Computed values

Q: What does LDA give for Ta₂SnS₂Se₄ (P3m1) (remark: doubtful: it includes the strain energy of another functional's geometry)?
A: The E_f is -0.63 eV atom⁻¹.

Task: estimate the TM result for ScMn₂Al₅ intermetallic (I4/mmm) (+0.8% biaxial strain in the (001) plane).
Answer: net magnetization 0.00 μB/atom

Task: estimate the rev-vdW-DF2 result for ordered In₀.₅Ga₀.₅Te₀.₅S₀.₅ (R3m) (Cm order with 100% unlike pairs).
Answer: reciprocal of the direction-averaged inverse hole effective mass 0.248 m_e and relative energy vs. the Pm ordering with 100% heteroatomic pairs -17.25 meV per atom

Q: What does WC give for NiAu intermetallic (R-3m) (on the lattice of PdAu)?
A: The DOS within ~0.2 eV of EF is 1.518 states/eV per atom, the average Fermi velocity is 2.613 10⁵ m/s, the spin polarization near the Fermi level is -72.76 % and the largest single-site spin moment (m_max) is 0.589 μB.